Computed values

When a Ta substitutional on Nb (site 1 of 2) in NbWS₄ [Cm] (1 out of 6) is calculated with rVV10, the substitution energy is 0.03 eV. When the (101̄0) face of Au₂Sn₃ [R3̄c] (slab thickness = 8.4 Å) is calculated with r²SCAN (remark: doubtful), the density of states within about 0.2 eV of the Fermi level is 0.352 states/eV per atom. When a W substitutional on Ti (site 3 of 3) in Ti₅B₆ [Cmmm] (1 out of 20) is calculated with r2SCAN+SOC (remark: doubtful: the average over energy may be far from the value at the Fermi level itself, and can even change the other way), the density of states within about 0.4 eV of the Fermi level is 0.393 states/eV per atom. We ran PBEsol on the (110) face of Pd₂InAl [P4/mmm] (slab thickness = 13.0 Å) and found that its work function is 4.68 eV. We ran TASK on a Cu substitutional on Ni (next to 8 Ni and 5 Si) in IrNi₃Si₂ [Pmc2₁] (1 out of 12) and found that its density of states within about 0.4 eV of the Fermi level is 0.242 states/eV per atom. When a Te substitutional on P in ZnGePAs [Cc] (1 out of 8) is calculated with PBEsol (remark: doubtful), the substitution energy is 0.94 eV. We ran HSE12s on the (101̄0) face of La₃Pd₂NiSn₃ [P6̄2m] (slab thickness = 6.6 Å) and found that its work function is 2.65 eV. We ran PBEsol on Ti₃Fe₂Ga [P4/mmm] and found that its bulk modulus is 171 GPa.